{"formula": "the reaction Rh(cod)(Cp)* + O* → Rh(Cp)* + cyclo[CH(O)CH2CH2CHCHCH2CH2CH]* on Rh(211) precovered with 7.9 O per nm²", "case": "1.78 nm² cell, cod: 1,5-cyclooctadiene", "xc": "rev-vdW-DF2", "remark": "the barrier may be too high, as the path starts above the reactants' lowest state; the layer rearranges into a higher form than its reference, and a lower one may exist; the barrier may be too low, as DFT didn't follow the whole path; DFT didn't follow the whole path", "breaking Rh-C bond distance at the TS [angstrom]": 2.18, "C–O distance in the transition state, forming bond [angstrom]": 2.20, "absolute value of the transition-state imaginary frequency, frozen slab [cm-1]": 247, "Q_ads^TS (Bader, net) [e]": 0.38, "ΔE_ZPE‡ for the forward reaction [eV]": 0.04}